Calculated properties

At the DFT (PBEsol) level, the (101̄0) surface of rhombohedral Li₆AgZn [R3̄m] (5.2 Å slab) shows an average nearest-neighbor distance of 2.641 Å, a slab thickness between the outermost nuclei of 4.352 Å and a shortest interatomic contact of 2.448 Å.
At the DFT (PBE) level, the (001) surface of rocksalt SrO [Fm3̄m] (15.6 Å slab) shows an average nearest-neighbor distance of 2.547 Å, a slab thickness between the outermost nuclei of 12.95 Å and a shortest interatomic contact of 2.508 Å.
At the DFT (PBEsol) level, the (10-11) surface of Fe2O3 [R-3c] (5.8 Å film) shows an average nearest-neighbor distance of 1.811 Å, a slab thickness between the outermost nuclei of 5.407 Å and a shortest interatomic contact of 1.764 Å.
According to DFT (PBE), the (010) surface of orthorhombic PtSi (7.3 Å slab) has an average nearest-neighbor distance of 2.390 Å, a slab thickness between the outermost nuclei of 5.398 Å and a shortest interatomic contact of 2.362 Å.
At the DFT (PBE) level, the (100) surface of orthorhombic NbVO₅ [Pmn2₁] (3.7 Å slab) shows an average nearest-neighbor distance of 1.746 Å, a slab thickness between the outermost nuclei of 2.611 Å and a shortest interatomic contact of 1.619 Å.
According to DFT (PBEsol), a sheet of Sc₆Se₃Te₂S₄ has an average nearest-neighbor distance of 2.574 Å, a geometric thickness (center to center of the outermost atoms) of 6.495 Å, a lattice parameter a of 6.613 Å, a lattice parameter b of 11.46 Å, an average distance between Te and its 3 nearest neighbours of 2.850 Å and an average distance between S and its 3 nearest neighbours of 2.610 Å.
According to DFT (PBEsol), the (010) surface of monoclinic Bi₃SbSe₂Te₄ [Cm] (6.4 Å slab) has an average nearest-neighbor distance of 2.804 Å, a slab thickness between the outermost nuclei of 5.519 Å and a shortest interatomic contact of 2.627 Å.
According to DFT (PBE), the (110) surface of tetragonal MoNi₄ [I4/m] (12.2 Å slab) has an average nearest-neighbor distance of 2.494 Å, a slab thickness between the outermost nuclei of 11.11 Å and a shortest interatomic contact of 2.465 Å.